Simulation summary

compound, space group, system, theory, result, observed
Y2ZnTe4, Pnma, -, r²SCAN+rVV10, theoretical density 5.36 g/cm3; E_compound − E_competing phases 40 meV atom⁻¹; cohesive energy of the solid 4.23 eV/atom, -
Fe2O(NO3)4, C2/c, -, r²SCAN+U+rVV10, atomic volume 12.5 Å3/atom, -
Ra5Sb4Te3, R-3m, -, r²SCAN+rVV10, net magnetization 0.00 μB/atom, -
ScNb2N3, C2/m, -, r²SCAN, theoretical density 6.96 g/cm3; E_compound − E_competing phases 146 meV atom⁻¹; cohesive energy of the solid 6.76 eV/atom; density of states at the Fermi energy 0.35 per eV per atom, -
WTeF4, I4mm, -, DD-RSH-CAM with spin-orbit coupling, computed excess of the smallest direct bandgap over the fundamental bandgap at the DD-RSH-CAM level 0.13 eV, -
MnHPO3·H2O, Cc, -, r²SCAN+U+rVV10, bulk modulus B_0 28 GPa, -
ScNi4Sb2, P42/mnm, He interstitial (He_i), PBEsol, binding energy for single-He insertion -2.11 eV; ΔV on adding one He atom 6.6 Å³; He-induced change in net cell magnetic moment (one atom added) 0.00 μB, -
ZnSeO3, Pnma, -, HSE06, computed minimum direct energy gap 5.36 eV; theoretical density 5.51 g/cm3; E_compound − E_competing phases 71 meV atom⁻¹, ZnSeO3 (α): density = 3.94 g/cm³
Y7Bi3Te6, P-31m, -, r²SCAN+rVV10, bulk modulus B_0 43 GPa, -
CsPt2CuSi, I-4m2, -, r²SCAN, theoretical density 8.21 g/cm3; E_compound − E_competing phases 347 meV atom⁻¹; cohesive energy of the solid 4.24 eV/atom; density of states at the Fermi energy 0.21 per eV per atom, -
PrNiRhAs2 (103) surface, P4/nmm, -, r²SCAN, work function Φ 4.01 eV, -
Lu27In7ZrN35H, P1, -, r²SCAN, computed VBM–CBM gap 0.89 eV, -
Mo5P6, Pm, -, r²SCAN, enthalpy of formation -0.62 eV/atom, -
orthorhombic BeSiN2, Pna21, -, HSE06, computed minimum direct energy gap 6.67 eV, -
Li6Zn3Ga2WS12 (011) surface, P222, -, r²SCAN, surface energy γ 0.54 J/m2, -
B2 MgRh, -, "neutral Rh vacancy (V_Rh), Rh-rich limit", r²SCAN, defect formation energy 1.25 eV, -